bare W(110), MoO2Cl2 adsorbed on a full inhibitor layer of 3-hexyne (bound by hexyne → C6H9* + ½ H2; 3.4 per nm²), 1.48 nm² cell
functional: optB88-vdW//r2SCAN+rVV10
remark: not checked against measurements
molecular adsorption energy (negative if bound): -0.68 eV

clean TiN(100) surface, tricarbonyl(2,3-dimethylbutadiene)ruthenium adsorbed on a full inhibitor layer of ethanol (bound by EtOH → C2H5O* + ½ H2; 6.7 per nm²), less one molecule per cell,, 1.78 nm² cell
functional: r2SCAN+rVV10
remark: not checked against measurements; its electronic state is in doubt
molecular adsorption energy (negative if bound): -0.63 eV

clean cobalt (0001) surface, tetrakis(dimethylamido)hafnium adsorbed on a full inhibitor layer of butanethiol (bound by BuSH → C4H9S* + ½ H2; 6.1 per nm²), 1.47 nm² cell
functional: optB88-vdW//r2SCAN+rVV10
remark: not checked against measurements
molecular adsorption energy (negative if bound): -0.69 eV

bare C54-TiSi2(001), MoCl5 adsorbed on a full inhibitor layer of trimethoxy(propyl)silane (bound by Si(nPr)(OMe)3 → SiC5H13O2* + CH3O*; 1.3 per nm²), 1.57 nm² cell
functional: rev-vdW-DF2//r2SCAN+rVV10
remark: not checked against measurements; includes a rearrangement of the surface; its electronic state is in doubt; the inhibitors move aside, over an unknown barrier; the slab has a lower form
molecular adsorption energy (negative if bound): -5.00 eV

amorphous Si3N4 with 4.3 F and 4.3 NH per nm², tetrakis(dimethylamido)hafnium adsorbed, 1.16 nm² cell
functional: r2SCAN+rVV10
remark: not checked against measurements; one patch of a glass that a learned potential made; the slab has a lower form
molecular adsorption energy (negative if bound): -1.39 eV

a-Al$_2$O$_3$ with an OH site density of 7.2 sites/nm², MoCl5 adsorbed on a full inhibitor layer of (dimethylamino)trimethylsilane (bound by SiMe3(NMe2) + H* → SiC3H9* + C2H7N; 2.7 per nm²), 1.11 nm² cell
functional: r2SCAN+rVV10
remark: not checked against measurements; one patch of a glass that a learned potential made; the slab has a lower form
molecular adsorption energy (negative if bound): -0.68 eV

a-HfO$_2$ with an OH site density of 6.7 sites/nm², tetrakis(ethylmethylamido)hafnium adsorbed on a full inhibitor layer of aniline (bound by aniline + OH* → C6H6N* + H2O; 4.2 per nm²), less one molecule per cell,, 1.19 nm² cell
functional: ωB97M-V//r2SCAN+rVV10
remark: not checked against measurements; crowded by its periodic images; one patch of a glass that a learned potential made
molecular adsorption energy (negative if bound): -1.17 eV

Cu$_2$O(100) with 5.6×10¹⁴ cm⁻² bridging OH (copper native oxide model), dicarbonyl(methylcyclopentadienyl)(nitrosyl)molybdenum adsorbed, 1.43 nm² cell
functional: optB88-vdW//r2SCAN+rVV10
remark: not checked against measurements
molecular adsorption energy (negative if bound): -0.94 eV

bare Ru(0001), bis(dimethylamino)dimethylsilane adsorbed, 1.01 nm² cell
functional: rev-vdW-DF2//r2SCAN+rVV10
remark: this method missed its lab check on desorption
molecular adsorption energy (negative if bound): -1.63 eV

AlN(0001), with NH2 on three in four of the top Al atoms and NH3 on the rest, tetrakis(ethylmethylamido)hafnium adsorbed, 1.00 nm² cell
functional: r2SCAN+rVV10
remark: not checked against measurements; crowded by its periodic images; the polar slab has an unscreened field
molecular adsorption energy (negative if bound): -0.99 eV

amorphous SiO2 with 4.1 OH per nm², (cyclopentadienyl)tris(dimethylamido)hafnium adsorbed on a full inhibitor layer of 1,2,4-triazole (bound by triazole + OH* → C2H2N3* + H2O; 3.4 per nm²), less one molecule per cell,, 1.45 nm² cell
functional: optB88-vdW//r2SCAN+rVV10
remark: not checked against measurements; one patch of a glass that a learned potential made; the slab has a lower form
molecular adsorption energy (negative if bound): -1.18 eV

Si$_{0.5}$Ge$_{0.5}$(100)(2×1) at 1 ML Cl coverage (one Cl on each dimer atom), GeH4 adsorbed, 1.22 nm² cell
functional: r2SCAN+rVV10
remark: not checked against measurements; one random arrangement of the alloy
molecular adsorption energy (negative if bound): -0.14 eV

monoclinic ZrO$_2$($\bar{1}$11), hydroxylated (4.5 bridging OH per nm²), bis(ethylcyclopentadienyl)ruthenium adsorbed on a full inhibitor layer of ethanol (bound by EtOH + OH* → C2H5O* + H2O; 4.5 per nm²), 1.33 nm² cell
functional: optB88-vdW//r2SCAN+rVV10
remark: not checked against measurements
molecular adsorption energy (negative if bound): -0.89 eV

clean copper (111) surface, tetraisopropoxohafnium adsorbed on a full inhibitor layer of butanethiol (bound by BuSH → C4H9S* + ½ H2; 6.1 per nm²), 1.48 nm² cell
functional: r2SCAN+rVV10
remark: not checked against measurements
molecular adsorption energy (negative if bound): -0.68 eV

clean platinum (111) surface, MoO2Cl2 adsorbed on a full inhibitor layer of acetylacetone (enol) (bound by Hacac → C5H7O2* + ½ H2; 2.4 per nm²), 1.67 nm² cell
functional: r2SCAN+rVV10
remark: not checked against measurements
molecular adsorption energy (negative if bound): -0.77 eV

hydroxylated w-ZnO(0001) with 5.6 bridging OH nm⁻², (dimethylamino)trimethylsilane adsorbed, 1.08 nm² cell
functional: ωB97M-V//r2SCAN+rVV10
remark: not checked against measurements; includes a rearrangement of the surface; the polar slab has an unscreened field
molecular adsorption energy (negative if bound): -0.98 eV

clean molybdenum (110) surface, bis(ethylcyclopentadienyl)ruthenium adsorbed on a full inhibitor layer of butylphosphonic acid (bound by BuPO3H2 → PC4H10O3* + ½ H2; 5.9 per nm²), less one molecule per cell,, 1.54 nm² cell
functional: optB88-vdW//r2SCAN+rVV10
remark: not checked against measurements; the reference layer relaxed to a lower form
molecular adsorption energy (negative if bound): -0.86 eV

a-Ta$_2$O$_5$ with an OH site density of 4.7 sites/nm², tricarbonyl(trimethylenemethane)ruthenium adsorbed on a full inhibitor layer of acetylacetone (enol) (bound by Hacac + OH* → C5H7O2* + H2O; 3.1 per nm²), 1.27 nm² cell
functional: HSE06-D3(BJ)//r2SCAN+rVV10
remark: not checked against measurements; one patch of a glass that a learned potential made; the slab has a lower form
molecular adsorption energy (negative if bound): -0.74 eV

amorphous WO3 with 4.1 OH per nm² (a model of tungsten's native oxide), carrying the product of O-H* + Ru(EtCp)2 → O-Ru(EtCp)* + EtCpH, H2 adsorbed, 1.46 nm² cell
functional: rev-vdW-DF2//r2SCAN+rVV10
remark: not checked against measurements; one patch of a glass that a learned potential made
molecular adsorption energy (negative if bound): -0.34 eV